Q: What does PBE give for Nb3Ru6Co2Ni in No. 25 (pressurized to 8 GPa)?
A: The lattice constant a is 3.786 Å, the lattice constant b is 3.807 Å, the lattice constant c is 11.23 Å, the density is 10.89 g/cm³, the mean distance to the nearest neighbour is 2.640 Å and the shortest distance from Ru to its first shell of neighbours is 2.603 Å.

Q: What does PBE give for SrBiO2I in No. 63 (+0.5% (010) biaxial strain)?
A: The energy relative to the unstrained cell is 0.395 meV/atom and the mean in-plane stress, positive in tension is 0.523 GPa.

Q: What does PBEsol give for a freestanding sheet of RuNiCl6 (biaxial strain ε∥ = +0.5%)?
A: The mean distance to the nearest neighbour is 2.281 Å, the height between the outermost atoms is 2.522 Å, the shortest distance from Cl to its first shell of neighbours is 2.275 Å and the longest distance from Cl to its first shell of neighbours is 2.317 Å.

Q: What does revPBE give for MnCd3O4 in No. 123?
A: The density of states within about 0.4 eV of the Fermi level is 0.059 states/eV per atom and the largest spin moment on one atom is 4.574 μB.

Q: What does LDA give for SnCdS2 in No. 166?
A: The volume is 21.4 Å³/atom.

Q: What does Vashishta (force field) give for beta-quartz SiO2 (+2% biaxial strain in (11-20), no Poisson relaxation)?
A: The energy relative to the unstrained cell is 3.714 meV/atom and the mean in-plane stress, positive in tension is 2.082 GPa.

Task: estimate the PBEsol result for Ni2AuAlSb2 in No. 160 (-3.6% (0001) biaxial strain).
Answer: lattice constant a 4.011 Å, lattice constant c 22.05 Å, density 9.485 g/cm³, mean distance to the nearest neighbour 2.505 Å, shortest distance from Sb to its first shell of neighbours 2.454 Å and longest distance from Sb to its first shell of neighbours 3.013 Å

Task: estimate the PBE result for CeNi4Cd in No. 216 (ε_[001] = +1.5%, uniaxial).
Answer: energy relative to the unstrained cell 1.030 meV/atom and uniaxial stress, positive in tension 1.545 GPa

Q: What does SevenNet-0+D3(BJ) (machine-learned potential) give for Cu2GaAlO4 in P-3m1?
A: The shear modulus (Hill average) is 56.98 GPa, the Young's modulus (Hill average) is 154.0 GPa, the elastic constant C11 is 249.9 GPa, the elastic constant C12 is 88.36 GPa, the elastic constant C13 is 108.8 GPa and the elastic constant C33 is 540.6 GPa.

Q: What does r2SCAN give for Ti3CN2 in No. 12?
A: The energy of formation is -1.68 eV/atom.

Q: What does WC give for Pb2ZrTiO6 in No. 123 (remark: doubtful)?
A: The mean electron mass is 0.78 m_e.

Q: What does rSCAN give for Ag3AsO4 in P-43n (on the lattice of Ag3PO4) (remark: doubtful)?
A: The density of states within about 0.4 eV of the Fermi level is 0.052 states/eV per atom.

Q: What does PBE give for Ta6Cr3Mn3C2 in No. 44?
A: The net moment is 0.20 μB/atom.

Task: estimate the PBE result for Y2Sc3InAs6 in No. 8.
Answer: energy of formation -1.13 eV/atom

Task: estimate the rev-vdW-DF2 result for HfMoS2Te2 in No. 156.
Answer: volume 23.3 Å³/atom

Q: What does PET-OMat-S (machine-learned potential) give for Co9Ag2Cu in No. 6?
A: The shear modulus (Hill average) is 54.05 GPa and the Young's modulus (Hill average) is 145.6 GPa.